1. TiNi3 (P6_3/mmc): r2SCAN shear modulus 94 GPa, Young's modulus 246 GPa
2. wilkmanite (Ni3Se4) (C2/m), (101) surface: r²SCAN+rVV10 surface energy 0.5 J/m²
3. (10-11)-oriented Ca6Ta7N14 surface (R-3): PBEsol surface energy 1.3 J/m²
4. (1 1 1)-oriented HgBe3Te4 surface (I-42m): r²SCAN+rVV10 (remark: may be polar) surface energy 0.6 J/m²
5. Mg4PdCu (I422): r2SCAN volume 18 Å³ per atom
6. TiW3N6 (P6_3/mcm): r2SCAN bulk modulus 239 GPa
7. Ba4Al6O13 (C2): r2SCAN energy of formation -3.2 eV per atom
8. Sr4TiMo3O12 (P4/mmm), wavelength: 633, thickness: 10: r²SCAN, for the best-conducting or the mean polarisation energy of the lowest plasmon for the best-conducting or the mean polarisation 0.65 eV, photon energy at which transitions between bands give an ε2 of 1 for the best-conducting or the mean polarisation 0.92 eV